Calculated properties

[r2SCAN] lanthanum titanium oxide (La4Ti3O12) in No. 148, (11-26) face: γ_surf = 1.14 J/m²
[r2SCAN] intermetallic U2Ru3Ga in No. 166: spin polarization P of the electric current (P < 0 for minority spin) = -11 %, smallest principal plasma frequency = 2.90 eV, free-carrier plasma frequency along the direction where it is highest = 3.65 eV, ρλ product = 13.2 10⁻¹⁶ Ω m², resistivity × electron MFP, best axis = 10.2 10⁻¹⁶ Ω m², product of bulk resistivity and mean free path along the least favourable axis = 15.5 10⁻¹⁶ Ω m²
[r2SCAN] cesium iridium arsenide (CsIr2As2) in No. 139: electron-phonon resistivity at 300 K = 28.5 μΩ·cm
[PBEsol] potassium rhodium germanide (KRh2Ge2) in No. 139: average volume per atom = 19.3 Å^3/atom
[r2SCAN] PaLaN2Se in No. 38: calculated VBM–CBM gap = 2.12 eV
[r2SCAN+rVV10] sodium chromium telluride (NaCrTe2) in No. 164: E_form = -0.75 eV atom⁻¹
[r2SCAN, from the Fermi surface] Ni3LaSrAs3O in No. 129: mean plasma frequency = 3.86 eV
[a learned potential, on a structure that the potential relaxed and DFT didn't] PtNdSiO in No. 129: volume of the MLFF-optimized structure without DFT optimization = 17.07 Å^3/atom, MLIP formation energy (MLIP-relaxed structure, no DFT relaxation) = -1.994 eV atom⁻¹, MLP-predicted formation energy with respect to competing phases for a structure relaxed by the MLP only, without DFT = 173 meV atom⁻¹
[r2SCAN, of the electrons alone, at long wavelengths] La7Li4Sb5O24 in No. 146: refr. index = 2.072, optical birefringence = 0.069
[r2SCAN+rVV10] Pd2TiTe2 in I-42d: lowest optical phonon frequency = 75 cm^-1, maximum zone-center phonon frequency with LO-TO splitting = 251 cm^-1
[r2SCAN+rVV10] K4Si3B3O12Cl in No. 218 (remark: without LO-TO splitting): highest-frequency Γ mode without LO–TO splitting = 1169 cm^-1
[r2SCAN] URhC2 in Pmmn: average volume per atom = 12.7 Å^3/atom
[r2SCAN] MoZn2 in Fd-3m: average volume per atom = 13.7 Å^3/atom
[r2SCAN+rVV10] zirconium tin nitride (Zr5Sn2N3) in No. 166: free-carrier plasma frequency along the direction where it is highest = 4.75 eV, difference between the maximum and minimum plasma frequencies = 1.90 eV
[PBE] Th3In4 in R-3: total magnetic moment per atom = 0.00 μB per atom
[r2SCAN, from the optical spectrum] TiSCl in No. 59, wavelength: 443, thickness: 10: plasma frequency of the conduction electrons = 3.65 eV